First-principles data

Within r2SCAN+rVV10, cesium hexabromoselenate (space group No. 225) is found to have a minimum selenium–bromine bond distance d_min of 2.59 angstrom and a minimum cesium–bromine bond distance d_min of 3.78 angstrom.
RbScSnTe3 (space group No. 11) was studied in r2SCAN+rVV10, where its minimum tin–tellurium bond distance d_min equals 2.82 angstrom, its minimum scandium–tellurium bond distance d_min equals 2.89 angstrom and its minimum rubidium–tellurium bond distance d_min equals 3.60 angstrom.